| Formula | System | Method | Remark | Preferred charge state for a Fermi level at the valence band top of amorphous Si3N4 [e] | Most stable charge state when EF lies at the CBM of a-Si3N4 [e] |
|---|---|---|---|---|---|
| As_Si point defect near the interface of SiO2 on Si3N4 | site with 1 N and 3 O neighbors in amorphous SiO2, 1.1 Å away from interface 2 | HISS | one site in one model; shallow levels aren't counted | 1 | -1 |